DFT results

| crystal | space group | functional | volume [Å³/atom] |
|---|---|---|---|
| Cr₂Se₂IBr | P3m1 | r2SCAN+rVV10 | 24.4 |
| CuTi₂MoO₆ | Pmma | r2SCAN+U | 11.9 |